* (2×1)-reconstructed silicon (100) surface with one fluorine atom bonded to each dimer atom, one impact of a neutral 35 eV Ar atom, incident along the normal, aimed at a point 0.1 Å from the highest atom, which is F, on a line that passes 0.11 Å from F 1.5 Å above the top and 0.60 Å from Si at the top, slab at 0 K, depths below the host's highest atom, negative above it: r2SCAN molecular dynamics (remark: one trajectory, not a mean) kinetic energy of the slab (at 479.4 fs) 6.61 eV, kinetic energy of the slab (at 521.4 fs) 6.47 eV
* amorphous SiO2 grafted with 4.1 Si-CH3 per nm², one impact of a neutral 35 eV Ar atom, incident along the normal, on a line that passes 0.98 Å from H 1.2 Å above the top and 1.54 Å from H 1.4 Å above the top, slab at 0 K, depths below the host's highest atom, negative above it: r2SCAN molecular dynamics (remark: the total energy wasn't well conserved; one trajectory, not a mean; a learned potential made the glass) kinetic energy of the slab (at 36.3 fs) 11.52 eV, kinetic energy of the slab (at 40.5 fs) 11.07 eV, kinetic energy of the slab (at 91.6 fs) 11.54 eV, kinetic energy of the slab (at 221.8 fs) 13.40 eV, kinetic energy of the slab (at 327.3 fs) 10.84 eV, kinetic energy of the slab (at 485.2 fs) 8.79 eV
* rearranged a-Si3N4 slab with NH2 and NH species, one impact of a neutral 50 eV Ar atom, incident along the normal, on a line that passes 1.32 Å from N 3.1 Å below the top and 1.86 Å from N 2.8 Å below the top, slab at 0 K, depths below the host's highest atom, negative above it: r2SCAN molecular dynamics (remark: one trajectory, not a mean; a learned potential made the glass) kinetic energy of the slab (at 25.9 fs) 11.01 eV, kinetic energy of the slab (at 32.7 fs) 22.85 eV, kinetic energy of the slab (at 60.8 fs) 14.24 eV, kinetic energy of the slab (at 107.5 fs) 12.67 eV, kinetic energy of the slab (at 176.9 fs) 11.13 eV, kinetic energy of the slab (at 219.8 fs) 10.74 eV
* fluorinated (-111) surface of monoclinic HfO2, carrying 18.3 F per nm², after 4.6 exchanges per nm², each of an O for 2 F, one impact of a neutral 25 eV Ar atom, incident along the normal, on a line that passes 0.85 Å from F 2.1 Å below the top and 1.61 Å from Hf 2.9 Å below the top, slab at 0 K, depths below the host's highest atom, negative above it: r2SCAN molecular dynamics (remark: the total energy wasn't well conserved; one trajectory, not a mean) kinetic energy of the slab (at 264.6 fs) 8.45 eV, kinetic energy of the slab (at 306.6 fs) 9.52 eV
* bare Mo(110), one impact of a neutral 75 eV Ar atom, incident along the normal, aimed at a point 0.1 Å from the middle of the widest gap between the top atoms, on a line that passes 1.56 Å from Mo at the top and 1.72 Å from Mo at the top, slab at 0 K, depths below the host's highest atom, negative above it: r2SCAN molecular dynamics (remark: one trajectory, not a mean) kinetic energy of the slab (at 305.7 fs) 19.32 eV, kinetic energy of the slab (at 349.4 fs) 17.11 eV, kinetic energy of the slab (at 685 fs) 11.72 eV
* clean W(110), one impact of a neutral 5 eV F atom, incident along the normal, on a line that passes 0.87 Å from W at the top and 0.84 Å from W 2.1 Å below the top, slab at 0 K, depths below the host's highest atom, negative above it: r2SCAN molecular dynamics (remark: one trajectory, not a mean) kinetic energy of the slab (at 39 fs) 1.59 eV, kinetic energy of the slab (at 46 fs) 1.42 eV, kinetic energy of the slab (at 75.8 fs) 0.50 eV, kinetic energy of the slab (at 106.2 fs) 0.87 eV, kinetic energy of the slab (at 138.7 fs) 1.90 eV, kinetic energy of the slab (at 177.8 fs) 1.49 eV
* pristine MgO(100), one impact of a neutral 50 eV Ar atom, incident along the normal, aimed at a point 0.1 Å from the highest Mg atom, on a line that passes 0.10 Å from Mg at the top and 0.09 Å from O 2.1 Å below the top, slab at 0 K, depths below the host's highest atom, negative above it: r2SCAN molecular dynamics (remark: one trajectory, not a mean) kinetic energy of the slab (at 242.7 fs) 14.51 eV, kinetic energy of the slab (at 325.7 fs) 11.92 eV